Calculated properties

With DFT-LDA, we obtain for Zn5Cu4 (I4/mmm) (at 12 GPa) a density of electronic states g(E) within roughly 0.2 eV on either side of the Fermi level of 0.205 states/eV per atom. Calculations on Hf2RuZn (Fm-3m) with r2SCAN+D3(BJ)+SOC yield a density of electronic states g(E) within roughly 0.2 eV on either side of the Fermi level of 0.492 states/eV per atom and a ⟨v_F⟩ of 3.898 10⁵ m/s. With rev-vdW-DF2, we obtain for BaAg2Si2 (I4/mmm) a density of electronic states g(E) within roughly 0.2 eV on either side of the Fermi level of 0.358 states/eV per atom. With r2SCAN+rVV10, we obtain for Nb3Co2Cu (P-3m1) (+2% uniaxial strain along [11-20], other dimensions held) a density of electronic states g(E) within roughly 0.2 eV on either side of the Fermi level of 0.830 states/eV per atom, a total energy per atom referenced to zero strain of 5.253 meV per atom and a stress along the uniaxial loading direction (positive for tension) of 5.784 GPa.